DFT-r2SCAN run on Ir3Ga3P4 [Im-3m] finished: bulk modulus = 178 GPa
r²SCAN+U run on Ti5B12O26 [C2] (remark: the magnetic order is undecided) finished: magnetic moment = 0.05 μB per atom
r²SCAN+rVV10 run on CoAsTe [Pbca] finished: magnetic moment = 0.00 μB per atom
r²SCAN+U run on zinc beryllium oxide (ZnBe4O5) [I-4] finished: volume = 7.7 Å³ per atom
r²SCAN+rVV10 with independent particles and HSE06's gap run on Mg3P16Te3 [Pmn21] finished: spread of the onset of absorption between polarisations = 1.34 eV, electronic permittivity by independent particles = 8.44, limiting solar efficiency of a film 500 nm thick = 30.7 %, absorption coefficient at 589 nm = 2.61 per μm
Boltzmann equation in r²SCAN+U run on potassium iron platinum oxide (KFePtO4) [P21/m] (remark: without scattering by spins) finished: ratio of the lattice thermal conductivity in r2SCAN+U at 300 K in the best direction to that in the worst = 6, lattice thermal conductivity in r2SCAN+U at 300 K in the worst direction = 2.60 W/(m K), mean lattice thermal conductivity at 300 K by the Boltzmann equation in r2SCAN+U = 8.92 W/(m K)
r²SCAN+U run on NaCuO2 [P21/c] finished: shear modulus = 45 GPa, Young's modulus = 112 GPa
DFT-r2SCAN run on calcium iron antimonide (Ca3FeSb) [Pm-3m] finished: density = 3.32 g/cm³, energy above competing phases = 700 meV/atom, cohesive energy = 2.63 eV/atom, states at Fermi level = 0.52 per eV per atom
r²SCAN, with independent particles run on hafnium tantalum arsenide (HfTa4As5) [R3m] finished: film's extinction coefficient k at 193 nm = 2.54, film's refractive index n at 193 nm = 2.25, thickness for an optical density of 3 at 193 nm = 41 nm
DFT-HSE06 run on cesium molybdenum bromide (CsMoBr4) [P21/c] finished: theoretical least direct gap = 3.33 eV
r²SCAN+rVV10 run on cesium potassium silver phosphide (CsK2Ag3P2) [R-3m] finished: density = 4.60 g/cm³, energy above competing phases = -23 meV/atom, cohesive energy = 2.82 eV/atom
r²SCAN+rVV10 run on Nb3TeI2Br2Cl3 [Cm] finished: volume = 27.6 Å³ per atom
isotropic Eliashberg theory in r²SCAN run on titanium niobium carbide (TiNbC2) [R-3m], spin-orbit: if heavy finished: superconducting temperature by isotropic Eliashberg theory in r2SCAN, with any correction for spin-orbit coupling = 5.0 K
DFT-r2SCAN run on vanadium boride (VB3) [C2/m] finished: formation energy = -0.55 eV per atom
r²SCAN+U run on Ag4NiCo2MnO8 [P312] (remark: the magnetic order is undecided) finished: magnetic moment = 0.02 μB per atom
DFT-r2SCAN run on K4ZnGa12P10 [I-43m], (100) surface finished: surface energy = 0.89 J/m²